Computed values

We ran a mean-field microkinetic model on r²SCAN+rVV10//rev-vdW-DF2 (worse than guessing on published processes) on thermal ALD of NiAl on Al-terminated NiAl(100) from Ni(dmap)2, then Al(CH3)3, then H2 (doses: 10 Pa for 2 s then 100 Pa for 10 s then 100 Pa for 10 s, with 5 s purges, dmap: 1-dimethylamino-2-propoxide) (remark: this model missed its lab check; growth from the precursor alone may be false; the precursor already loosens a ligand as it lands; the model has no sink for the precursor's carbon, so any that stays limits growth; saturation is unsure, as dense layers rebuild the surface; unlimited, CVD-like growth from an endless supply of gas, off the film's composition, with solid C favoured) and found that its net Al growth per cycle (100 °C) is 0.017 atoms/nm² and its net Ni growth per cycle (100 °C) is 0.64 atoms/nm².
When thermal ALD of CuAl on Al/Cu-terminated η2-CuAl(001) (axes b < c < a) from [Cu(Me-amd)]2, then Al(C2H5)3 (doses: 10 Pa for 2 s then 100 Pa for 10 s, with 5 s purges, Me-amd: N,N'-dimethylacetamidinate) is calculated with a mean-field microkinetic model on RPBE//rev-vdW-DF2 (worse than guessing on published processes) (remark: this model missed its lab check; growth from the precursor alone may be false; the precursor already loosens a ligand as it lands; the model has no sink for the precursor's carbon, so any that stays limits growth; self-limited growth, off the film's composition, with solid C favoured), the net Al growth per cycle (200 °C) is 0.00 atoms/nm² and the net Cu growth per cycle (200 °C) is 0.66 atoms/nm².
When thermal ALD of RuAl on Al/Ru-terminated RuAl(110) from Ru(dmbd)(CO)3, then AlH3(N(CH3)3) (doses: 10 Pa for 2 s then 100 Pa for 10 s, with 5 s purges, dmbd: 2,3-dimethylbutadiene) is calculated with a mean-field microkinetic model on RPBE//rev-vdW-DF2 (worse than guessing on published processes) (remark: this model missed its lab check; the model has no sink for the precursor's carbon, so any that stays limits growth; the cycles deposit an excess of the co-reactant's metal, with solid C favoured; the co-reactant alone keeps depositing its own metal), the net Al growth per cycle (200 °C) is 300000 atoms/nm², the net Ru growth per cycle (200 °C) is 0.0056 atoms/nm², the net Al growth per cycle (300 °C) is 1.2e+07 atoms/nm², the net Ru growth per cycle (300 °C) is 0.0052 atoms/nm², the net Al growth per cycle (400 °C) is 1.1e+07 atoms/nm² and the net Ru growth per cycle (400 °C) is 0.0051 atoms/nm².
When thermal ALD of CuAl2 on Al/Cu-terminated θ-CuAl2(101) from Cu(dmap)2, then AlCl3, then H2 (doses: 10 Pa for 2 s then 100 Pa for 10 s then 100 Pa for 10 s, with 5 s purges, dmap: 1-dimethylamino-2-propoxide) is calculated with a mean-field microkinetic model on optB88-vdW//rev-vdW-DF2 (worse than guessing on published processes) (remark: this model missed its lab check; the precursor already loosens a ligand as it lands; the model has no sink for the precursor's carbon, so any that stays limits growth; saturation is unsure, as dense layers rebuild the surface; no growth of CuAl2; that may be false, as this functional puts deposition too far uphill), the net Al growth per cycle (200 °C) is 0.00 atoms/nm², the net Cu growth per cycle (200 °C) is 0.10 atoms/nm², the net Al growth per cycle (400 °C) is 0.00 atoms/nm² and the net Cu growth per cycle (400 °C) is 0.0078 atoms/nm².
When Ni(iPr-DAD)2/Al(C2H5)3 thermal ALD of Ni2Al3 on Al-terminated Ni2Al3(10-11) (doses: 10 Pa for 2 s then 100 Pa for 10 s, with 5 s purges, iPr-dad: 1,4-diisopropyl-1,4-diazabutadiene) is calculated with a mean-field microkinetic model on rev-vdW-DF2 (worse than guessing on published processes) (remark: this model missed its lab check; the precursor already loosens a ligand as it lands; the model has no sink for the precursor's carbon, so any that stays limits growth; the cycles deposit an excess of the co-reactant's metal, with solid AlN favoured; the co-reactant alone keeps depositing its own metal; not yet steady), the net Al growth per cycle (300 °C) is 140 atoms/nm² and the net Ni growth per cycle (300 °C) is 0.00 atoms/nm².